With DFT-r2SCAN, we obtain for α-SrTa$_2$O$_6$ (temperature: 300) a lattice thermal conductivity along the most conductive direction at 300 K (BTE, r2SCAN) of 8.26 W/mK, an isotope-pure κ$_{ph}$ at T = 300 K, averaged over directions (BTE, r2SCAN) of 5.33 W/mK, a 4-phonon to total scattering rate ratio for heat-carrying modes (phonon BTE, r2SCAN, 300 K) of 5.4 %, a phonon mean free path at which the normalized cumulative κ$_L$ reaches 0.5 (BTE with r2SCAN, T = 300 K) of 18.8 nm, a κ$_L$ along a at 300 K (BTE, r2SCAN) of 3.76 W/mK and a κ$_{ph}$(300 K) parallel to b from the Peierls–Boltzmann equation at the r²SCAN level of 8.26 W/mK.